Simulation summary

ordered Ba0.5Sr0.5Cu (P63mc), element: Cu by r2SCAN, with a core hole -> average Cu 2p3/2 core-electron binding energy (CEBE) in the core-hole approach 932.98 eV, maximum Cu 2p3/2 BE difference between sites 0.01 eV
Cu4SrAs2 (R-3m) by r2SCAN, with a core hole -> average Cu 2p3/2 core-electron binding energy (CEBE) in the core-hole approach 933.17 eV, maximum Cu 2p3/2 BE difference between sites 0.11 eV
Cu4SrSb2 (R-3m), element: Cu by r2SCAN, with a core hole -> average Cu 2p3/2 core-electron binding energy (CEBE) in the core-hole approach 933.17 eV, maximum Cu 2p3/2 BE difference between sites 0.13 eV